DFT results

bare Pt(111), surface Pt atom (bonded to H and 9 Pt, and to Si of the adsorbate; 0.1 Å above the adsorbate-free surface's top heavy atom; one of 2 alike) beside reacted SiH4 (split into SiH (on Pt) and 3 × H (on Pt)), coverage 0.94 per nm² by RPBE ΔSCF on r2SCAN+rVV10 geometries (remark: its lab check passed, but had no case like this; other products may be lower) -> Pt 4f7/2 binding energy (referenced to the Fermi level, calibrated to one measured line) 71.53 eV, Pt 4f7/2 binding energy shift relative to the substrate peak 0.47 eV